Calculated properties

With r²SCAN, we obtain for Mg2TaNi3Bi3 (Cc) a b-axis hole mass m_h,b of 0.55 m_0, a hole eff. mass (10° from [101]) of 0.60 m_0 and a hole eff. mass (10° from [10−1]) of 0.68 m_0.

Calculations on potassium phthalimide (P2_1/c) with r2SCAN+rVV10 yield a shear modulus of 7.1 GPa, a modulus of elasticity of 18.6 GPa, a Poisson's ratio ν of 0.30, a D_calc of 1.72 g/cm3, a B of 15.0 GPa and an A^U of 1.9.

Calculations on Ni9PdSb2 (P4/mmm) with r²SCAN yield an average Bader volume of Ni of 11.2 Å^3, an average Bader volume of Pd of 14.8 Å^3 and an average Bader volume of Sb of 16.1 Å^3.

Calculations on C6H8GdNO9S (P-1) with r2SCAN+rVV10 yield a magnitude of C_Q(Gd) of 171 MHz, a highest nuclear quadrupole resonance frequency of gadolinium of 92.9 MHz, an electric field gradient V_zz at S of -1.01 ×10²¹ V/m², a S-site field-gradient asymmetry parameter of 0.04, a magnitude of C_Q(S) of 1.70 MHz and a highest nuclear quadrupole resonance frequency of sulfur of 0.851 MHz.